Computed values

We ran r²SCAN on GaZnRh4Sc2 (space group P4/mmm, #123) and found that its length of lattice vector a is 4.374 angstrom and its lattice constant c is 6.182 angstrom.
We ran r²SCAN on B substituting for C (site 4 of 6) in PbSi2C3 (space group P3m1) (5.56% B) and found that its length of lattice vector a is 3.289 angstrom, its lattice constant c is 16.51 angstrom, its doped-site bond distance d_avg, averaged over the 4 nearest neighbours is 1.993 angstrom and its change in average atomic volume is 0.753 %.
When Sc substituting for Nb in NbVO5 (space group Pnma) (1 in 4) is calculated with r²SCAN, the length of lattice vector a is 12.02 angstrom, the cell length b is 5.601 angstrom, the lattice constant c is 7.041 angstrom, the doped-site bond distance d_avg, averaged over the 6 nearest neighbours is 2.083 angstrom and the change in average atomic volume is 2.654 %.
We ran r²SCAN on Ti3VC2P2 (space group P3m1) and found that its length of lattice vector a is 3.154 angstrom and its lattice constant c is 11.29 angstrom.
We ran r²SCAN on CoNi2Cu5 (space group Pm) and found that its length of lattice vector a is 4.341 angstrom, its cell length b is 2.487 angstrom and its lattice constant c is 8.362 angstrom.
We ran r²SCAN on OsZrAs (space group P-62m, #189) and found that its length of lattice vector a is 6.573 angstrom, its lattice constant c is 3.978 angstrom, its density is 11.93 g/cm3, its mean nearest-neighbour distance is 2.610 angstrom and its shortest interatomic contact is 2.533 angstrom.
We ran PBEsol on Cl_I (site 2 of 2) in SnInI3 (space group Cmcm, #63) (on 1 of 18 sublattice sites) and found that its length of lattice vector a is 4.477 angstrom, its cell length b is 14.74 angstrom, its lattice constant c is 11.47 angstrom, its doped-site bond distance d_avg, averaged over the 4 nearest neighbours is 3.121 angstrom and its change in average atomic volume is -0.851 %.
When Au_Pt (6-fold site) in AuBe5-type Pt5U (20% Au-doped) is calculated with PBEsol, the length of lattice vector a is 7.450 angstrom, the doped-site bond distance d_avg, averaged over the 6 nearest neighbours is 2.628 angstrom and the change in average atomic volume is 2.543 %.